First-principles data

* hexagonal Co<sub>7</sub>Fe (P-6m2): SevenNet-l3i5 (machine-learned potential) lowest optical-branch frequency at the BZ center (negative for an imaginary mode) 86.20 1/cm
* Na4Ba2SrCaBi4 (C2/m): PBEsol lowest optical-branch frequency at the BZ center (negative for an imaginary mode) 17.11 1/cm
* CrIr7 (Fm-3m): LDA lowest optical-branch frequency at the BZ center (negative for an imaginary mode) 88.12 1/cm
* tetragonal CdMg<sub>4</sub>S<sub>2</sub>Se<sub>3</sub> (I-4m2): PBEsol lowest optical-branch frequency at the BZ center (negative for an imaginary mode) 41.40 1/cm